| crystal | symmetry | case | theory | result | measured |
|---|---|---|---|---|---|
| Sr$_{2}$Mn$_{4}$Si$_{3}$Ge | Amm2 | at 8 gigapascals | optB86b-vdW | magnetic moment 0.7 μB/atom | - |
| ZnS | P3m1 | -0.8% biaxial strain in the (11-20) plane | hybrid DFT (HSE06) | calculated band gap 3.4 eV | unstrained ZnS (phase not stated): band gap 3.68 eV (bulk, approximate value) |